When Sb substituting for Ag in Ti2Ag in I4/mmm (1 in 9) is calculated with hybrid DFT (HSE06), the near-Fermi-level density of states (DOS, window half-width ≈ 0.4 eV) is 0.555 states/eV per atom.

We ran DFT (PBEsol) on intermetallic MnIrPtGa in No. 119 and found that its near-Fermi-level density of states (DOS, window half-width ≈ 0.4 eV) is 0.331 states/eV per atom and its largest single-site spin moment (m$_{max}$) is 3.472 Bohr magnetons.

We ran HISS on P substituting for C (next to 4 Sn) in Sn2Si2CGe3 in Cmm2 (25% P) and found that its near-Fermi-level density of states (DOS, window half-width ≈ 0.4 eV) is 0.087 states/eV per atom.

We ran DFT (PBEsol) on intermetallic MnNi$_2$ in No. 141 and found that its near-Fermi-level density of states (DOS, window half-width ≈ 0.4 eV) is 0.988 states/eV per atom, its spin polarization near E$_F$ is 30.42 %, its Hill shear modulus is 94.76 GPa, its Young's modulus (Voigt–Reuss–Hill average) is 244.2 GPa, its single-crystal elastic constant C11 is 265.5 GPa and its single-crystal elastic constant C12 is 168.6 GPa.

We ran TASK on the Te$_\text{P}$ defect (site 1 of 2) in B$_7$N$_5$P$_2$ in No. 160 (x_Te = 16.7%) and found that its near-Fermi-level density of states (DOS, window half-width ≈ 0.4 eV) is 0.074 states/eV per atom.

When a neutral Nb vacancy (next to 6 Se) in NbMoSSe3 in Pmm2 (24-atom cell) is calculated with MGGAC (remark: doubtful: the cell, or its vacuum, may be too small for this result), the near-Fermi-level density of states (DOS, window half-width ≈ 0.4 eV) is 0.366 states/eV per atom.

We ran vdW-DF-cx on HfTa2NbC4 in R3m and found that its near-Fermi-level density of states (DOS, window half-width ≈ 0.4 eV) is 0.308 states/eV per atom.

We ran MVS on SrW4O12 in Im-3m and found that its near-Fermi-level density of states (DOS, window half-width ≈ 0.4 eV) is 0.140 states/eV per atom.

We ran r²SCAN+SOC on As substituting for S (site 2 of 3) in NbW3S3Se5 in Pm (1 in 6) and found that its near-Fermi-level density of states (DOS, window half-width ≈ 0.4 eV) is 0.359 states/eV per atom.

We ran DFT (r2SCAN) on the Mn$_\text{Fe}$ defect (site 2 of 2) in calcium iron bismuth oxide (CaFe$_2$BiO$_6$) in No. 146 (x_Mn = 12.5%) and found that its near-Fermi-level density of states (DOS, window half-width ≈ 0.4 eV) is 0.140 states/eV per atom, its spin polarization near E$_F$ is 44.20 %, its total magnetization of the cell is 35 Bohr magnetons and its largest single-site spin moment (m$_{max}$) is 3.753 Bohr magnetons.

When intermetallic Mo$_4$MgAl$_{19}$ in No. 5 (far configuration) is calculated with hybrid DFT (HSE06), the near-Fermi-level density of states (DOS, window half-width ≈ 0.4 eV) is 0.145 states/eV per atom.

We ran DFT (PBEsol) on the Vac$_\text{Pu}^{0}$ defect in plutonium telluride (PuTe$_2$) in No. 129 (24-atom supercell) and found that its near-Fermi-level density of states (DOS, window half-width ≈ 0.4 eV) is 2.075 states/eV per atom, its spin polarization near E$_F$ is 87.30 %, its total magnetization of the cell is 34.1 Bohr magnetons and its largest single-site spin moment (m$_{max}$) is 4.932 Bohr magnetons.

We ran DFT (PBEsol) on HfZrPd2Cu2Al2 in P-4m2 and found that its near-Fermi-level density of states (DOS, window half-width ≈ 0.4 eV) is 0.412 states/eV per atom.

When a neutral In vacancy (site 2 of 3) in CoIn6 in P4/mmm (28-atom cell) is calculated with DFT (PBEsol), the near-Fermi-level density of states (DOS, window half-width ≈ 0.4 eV) is 0.616 states/eV per atom.

When the Gd$_\text{Sc}$ defect in rock-salt ScS in No. 225 (1/16 substitution) is calculated with WC, the near-Fermi-level density of states (DOS, window half-width ≈ 0.4 eV) is 0.561 states/eV per atom, the spin polarization near E$_F$ is -6.05 %, the total magnetization of the cell is 6.577 Bohr magnetons and the largest single-site spin moment (m$_{max}$) is 6.819 Bohr magnetons.

When niobium boride (Nb$_3$B$_4$) in No. 71 is calculated with hybrid DFT (HSE06), the near-Fermi-level density of states (DOS, window half-width ≈ 0.4 eV) is 0.247 states/eV per atom.

We ran WC on Fe$_2$Ba$_2$OS$_2$F$_2$ in No. 139 and found that its near-Fermi-level density of states (DOS, window half-width ≈ 0.4 eV) is 0.365 states/eV per atom, its spin polarization near E$_F$ is -70.01 % and its largest single-site spin moment (m$_{max}$) is 3.475 Bohr magnetons.

We ran r²SCAN+D3(BJ)-ATM on the Al$_\text{Ir}^{0}$ defect in intermetallic MgIrRhAl in No. 216 (32-atom supercell) and found that its near-Fermi-level density of states (DOS, window half-width ≈ 0.4 eV) is 0.213 states/eV per atom.

We ran BLYP on ZrNiSi in P4/nmm and found that its near-Fermi-level density of states (DOS, window half-width ≈ 0.4 eV) is 0.682 states/eV per atom.

We ran optB86b-vdW on the P$_\text{Se}$ defect (site 4 of 4) in 6R-TaSe$_2$ (x_P = 25%) and found that its near-Fermi-level density of states (DOS, window half-width ≈ 0.4 eV) is 0.430 states/eV per atom.

When MnCaAsH in No. 129 is calculated with hybrid DFT (HSE06), the near-Fermi-level density of states (DOS, window half-width ≈ 0.4 eV) is 0.162 states/eV per atom, the spin polarization near E$_F$ is -0.78 % and the largest single-site spin moment (m$_{max}$) is 4.393 Bohr magnetons.

We ran DFT (r2SCAN) on ruthenium silver copper oxide (RuAgCuO$_4$) in No. 74 and found that its near-Fermi-level density of states (DOS, window half-width ≈ 0.4 eV) is 0.235 states/eV per atom, its spin polarization near E$_F$ is -11.01 % and its largest single-site spin moment (m$_{max}$) is 1.601 Bohr magnetons.

When a neutral Sn vacancy (4-fold site) in Sn2In3AuS8 in R3m (28-atom cell) is calculated with r²SCAN+D3(BJ), the near-Fermi-level density of states (DOS, window half-width ≈ 0.4 eV) is 0.225 states/eV per atom.

When the Ti$_\text{W}^{0}$ defect (next to 8 W) in intermetallic TiW$_3$ in No. 225 (32-atom supercell) is calculated with SCAN+rVV10, the near-Fermi-level density of states (DOS, window half-width ≈ 0.4 eV) is 0.891 states/eV per atom.

We ran r²SCAN+SOC on the Vac$_\text{Pd}^{0}$ defect (site 2 of 2) in intermetallic CaYPd$_6$ in No. 187 (24-atom supercell) and found that its near-Fermi-level density of states (DOS, window half-width ≈ 0.4 eV) is 0.550 states/eV per atom.

When the Ir$_\text{In}^{0}$ defect (12-fold site) in intermetallic Sc$_2$IrPtIn$_4$ in No. 38 (24-atom supercell) is calculated with DFT (PBEsol), the near-Fermi-level density of states (DOS, window half-width ≈ 0.4 eV) is 0.480 states/eV per atom.

We ran hybrid DFT (HSE06) on Co substituting for Ni in WRu2Ni in P4/mmm (1 in 8) and found that its near-Fermi-level density of states (DOS, window half-width ≈ 0.4 eV) is 0.353 states/eV per atom.

When intermetallic PtAu$_7$ in No. 225 is calculated with DFT (PBEsol), the near-Fermi-level density of states (DOS, window half-width ≈ 0.4 eV) is 0.288 states/eV per atom.

We ran hybrid DFT (HSE06) on titanium telluride (Ti$_5$Te$_4$) in No. 87 and found that its near-Fermi-level density of states (DOS, window half-width ≈ 0.4 eV) is 0.590 states/eV per atom.

We ran BEEF-vdW on ordered CoSi$_{0.5}$Ge$_{0.5}$ in No. 8 and found that its near-Fermi-level density of states (DOS, window half-width ≈ 0.4 eV) is 0.668 states/eV per atom and its enthalpy of mixing ΔH$_{mix}$ from the C2/m end members CoGe and CoSi is 22.64 meV atom⁻¹.

We ran DFT (r2SCAN) on Pb substituting for In (12-fold site) in Rh5In6 in Immm (8.33% Pb) and found that its near-Fermi-level density of states (DOS, window half-width ≈ 0.4 eV) is 0.418 states/eV per atom.

When hafnium tin sulfide (HfSnS$_2$) in No. 166 is calculated with HSE12s, the near-Fermi-level density of states (DOS, window half-width ≈ 0.4 eV) is 0.393 states/eV per atom.